Simulation summary

According to PET-OMat-S (machine-learned potential), a neutral Nb vacancy (next to 3 Al, 6 Co, 6 Mn and 1 Nb) in Nb3Mn5Co3Al in P3m1 (36-atom cell, from the pure elements) has an E$_{f}$ of 3.30 eV.
According to DFT (r2SCAN), PdNiTe(010) in Pnma (3.7 Å thick) has an ionization potential of 4.62 eV.
According to vdW-DF2, Mn$_{4}$CoPt$_{3}$ in Pmmm has a total magnetic moment per atom of 2.17 μ_B/atom.
At the hybrid DFT (HSE06) level, the neutral point defect $\mathrm{V_{Zn}}$ in YPd$_{2}$Zn$_{4}$ in P4$_{2}$/mnm (28 atoms per supercell) shows a D(E) averaged from about 0.4 eV below to about 0.4 eV above E$_{F}$ of 0.333 states/eV per atom.
According to HISS, the point defect $\mathrm{Si_{Ga}}$ (3-fold site) in SrGa$_{6}$ in P4/mmm (on 1 of 24 sublattice sites) has a D(E) averaged from about 0.4 eV below to about 0.4 eV above E$_{F}$ of 0.224 states/eV per atom.
At the BEEF-vdW level, CoAl$_{3}$ in P6$_{3}$/mmc shows an elastic stiffness constant C$_{33}$ of 282.3 GPa, an elastic stiffness constant C$_{44}$ of 62.00 GPa, a ν$_{VRH}$ of 0.281, a longitudinal acoustic velocity (polycrystalline average) of 7.219 km/s, an aggregate shear-wave velocity V$_{S}$ of 3.987 km/s and an elastic Debye temperature θ$_{D}$ of 547.6 K.
At the TM level, the (11-20) surface of GaAl3P3As in P3m1 (9.7 Å film) shows an electron affinity χ of 3.89 eV.
At the DFT (PBEsol) level, RuNi$_{2}$Ga$_{3}$ in P4/mmm shows a D(E) averaged from about 0.4 eV below to about 0.4 eV above E$_{F}$ of 0.442 states/eV per atom.
At the DFT (PBEsol) level, ordered Sn$_{0.4}$Ge$_{0.2}$Si$_{0.4}$(100) in C2/m (H-capped slab of thickness 10.4 Å) shows a distance between the slab's top and bottom atomic planes, not counting H of 8.289 Å and a smallest separation between two non-hydrogen atoms of 2.337 Å.
At the r²SCAN+SOC level, Sb substituting for Si in La3CuAl3Si2 in P31m (1 in 6) shows a D(E) averaged from about 0.4 eV below to about 0.4 eV above E$_{F}$ of 0.412 states/eV per atom.
At the hybrid DFT (HSE06) level, the point defect $\mathrm{Cd_{Ag}}$ in KAgSe in P4/nmm (on 1 of 8 sublattice sites) shows a computed maximum gap around the Fermi energy of 1.234 eV and a computed HOMO-LUMO gap of 0.000 eV.
At the rVV10 level, the point defect $\mathrm{Ga_{Pt}}$ in PtTe$_{2}$ in C2/m (on 1 of 12 sublattice sites) shows a lattice constant a of 7.015 Å, a lattice constant b of 4.049 Å, a c-axis lattice parameter of 6.416 Å, a doped-site bond distance d$_{avg}$, averaged over the 6 nearest neighbours of 2.879 Å and a volume change per atom of 0.185 %.
According to DFT (r2SCAN), Be$_{2}$Ru in P6$_{3}$/mmc has a D(E) averaged from about 0.4 eV below to about 0.4 eV above E$_{F}$ of 0.604 states/eV per atom.
According to hybrid DFT (HSE06), the (10-10) surface of Li2BaMg2Si2 in R-3m (5.2 Å film) (remark: doubtful) has a work function Φ of 2.68 eV.
At the DFT (r2SCAN) level, the point defect $\mathrm{Br_{Se}}$ in CdAl$_{2}$S$_{3}$Se in P1 (on 1 of 5 sublattice sites) shows a lattice constant a of 5.730 Å, a lattice constant b of 5.818 Å, a c-axis lattice parameter of 6.455 Å, a doped-site bond distance d$_{avg}$, averaged over the 3 nearest neighbours of 2.707 Å and a volume change per atom of 2.308 %.
At the N12 level, the (110) surface of Y3AgCu2 in P4/mmm (9.8 Å film) shows a D(E) averaged from about 0.2 eV below to about 0.2 eV above E$_{F}$ of 0.850 states/eV per atom.